PBEsol + harmonic transition-state theory on rescaled r²SCAN geometries and vibrations run on Al3Sc (space group Pm-3m), Br migration by the interstitial mechanism, at rest Br takes a site of Al and pushes that atom out, under 1 bar each of HBr and H2, as if the solution stayed dilute and no compound formed (remark: not checked against measurements; the small cell strains the saddle, raising its energy) finished: log10 P (permeability in atoms/m/s, T = 100 °C) = -60.9, log10 P (permeability in atoms/m/s, T = 400 °C) = -26.2, log10 P (permeability in atoms/m/s, T = 800 °C) = -10.0
PBEsol + harmonic transition-state theory on rescaled r²SCAN geometries and vibrations run on hafnium carbide (HfC) (space group Fm-3m, no. 225), F_i migration, lowest-energy state has F occupying a C site with that C displaced, partial pressures of HF and H2 both 1 bar, assuming dilute solution and no compound (remark: not checked against measurements; reaching this path from the most stable site may cost more) finished: log10 P (permeability in atoms/m/s, T = 100 °C) = -62.8, log10 P (permeability in atoms/m/s, T = 400 °C) = -26.9, log10 P (permeability in atoms/m/s, T = 800 °C) = -10.1
RPBE + harmonic transition-state theory on rescaled r²SCAN geometries and vibrations run on molybdenum phosphide (MoP) (space group P-6m2, no. 187), C_i migration, in the (001) plane, along the fastest direction, CH4 and H2 at 1 bar each, hypothetical dilute solid solution with no compound phases (remark: not checked against measurements) finished: log10 P (permeability in atoms/m/s, T = 100 °C) = -51.4, log10 P (permeability in atoms/m/s, T = 400 °C) = -16.2, log10 P (permeability in atoms/m/s, T = 800 °C) = 0.3
r²SCAN + harmonic transition-state theory run on zirconium carbide (ZrC) (space group Fm-3m, no. 225), O_i migration, lowest-energy state has O occupying a C site with that C displaced, partial pressures of H2O and H2 both 1 bar, assuming dilute solution and no compound (remark: not checked against measurements; reaching this path from the most stable site may cost more) finished: log10 P (permeability in atoms/m/s, T = 100 °C) = -23.8, log10 P (permeability in atoms/m/s, T = 400 °C) = -4.0, log10 P (permeability in atoms/m/s, T = 800 °C) = 5.3
PBEsol + harmonic transition-state theory on rescaled r²SCAN geometries and vibrations run on titanium (Ti) (space group P63/mmc, no. 194), N_i migration, fastest direction, in the (001) plane, at 1 bar N2, assuming a dilute solution and no compound formation (remark: the same calculation in r2SCAN missed its lab check on diffusivities; beyond the dilute limit, so only a formal value) finished: log10 P (permeability in atoms/m/s, T = 100 °C) = 42.7, log10 P (permeability in atoms/m/s, T = 400 °C) = 32.0, log10 P (permeability in atoms/m/s, T = 800 °C) = 27.1